Computed values

At the r²SCAN+rVV10 level, the etch step (*Ge)(*Si)GeF2 + HF(g) → (*Si)GeF3 + *GeH (HF breaking the Ge-Ge back bond; once the site has reacted with 1 HF) on H-terminated Si0.5Ge0.5(100)-(2×1) with one H per dimer atom (the Ge whose 2.43 Å bond is severed, initially bonded to F (1.75, 1.77 Å), Si (2.39 Å) and Ge (2.43 Å), simulation cell of 1.22 nm²) (remark: one random arrangement of the alloy) shows a Ge-F distance at the transition state (a bond that the reaction forms) of 1.94 Å, a Ge-H distance at the transition state (a bond that the reaction forms) of 1.78 Å, a fluorine–hydrogen separation in the transition state for the bond that breaks of 1.20 Å, a scissile Ge–Ge bond length in the transition-state geometry of 3.02 Å and a TS imaginary frequency (lower bound) of 837 cm-1. At the r²SCAN+rVV10 level, the etch step (*Ge)2(*GeH)GeCl + HF(g) → (*Ge)2GeClF + *GeH2 (HF breaking the Ge-Ge dimer bond) on germanium (100) surface in the 2×1 reconstruction with one hydrogen atom at each end of every dimer (in-plane cell area of 1.28 nm²) shows a Ge-F distance at the transition state (a bond that the reaction forms) of 2.22 Å, a Ge-H distance at the transition state (a bond that the reaction forms) of 2.05 Å, a fluorine–hydrogen separation in the transition state for the bond that breaks of 1.01 Å and a scissile Ge–Ge bond length in the transition-state geometry of 3.23 Å.